## Ca₂MgSn₉ in P4/mmm, 119Sn nuclear gamma resonance (NGR) spectrum
r2SCAN results
average isomer shift relative to CaSnO₃ or SnO₂: 2.65 mm/s

## Ba₂Pd₅Sn₃ in Ibam, 119Sn nuclear gamma resonance (NGR) spectrum
r2SCAN results
average isomer shift relative to CaSnO₃ or SnO₂: 1.90 mm/s

## Yb3Sn5 in Cmcm, 119Sn Mössbauer spectrum
r2SCAN results
average isomer shift relative to CaSnO₃ or SnO₂: 2.20 mm/s

## BiInSn₂Se₅ in Cmc2₁, 119Sn nuclear gamma resonance (NGR) spectrum
r²SCAN+rVV10 results
average isomer shift relative to CaSnO₃ or SnO₂: 3.58 mm/s